According to r²SCAN, Li5NAt2 (space group Immm) has a mean atomic volume of 21.8 Å3/atom.
At the r²SCAN level, BaZnAl3 (space group I4mm) shows a CIE 1976 lightness of 80, a CIELAB a* of 1, a colour coordinate b* of -2 and a C* of 2.